Calculated properties

When an N dangling bond (backed by two Si) with added H near the interface of SiO2 on Si3N4 (model 2) (2.9 Å into the amorphous Si3N4 from interface 2) is calculated with HISS (remark: one site in one model; shallow levels aren't counted; a lower structure may be missing), the q for E_VBM ≤ EF ≤ E_CBM in a-Si3N4 is 0.00 e.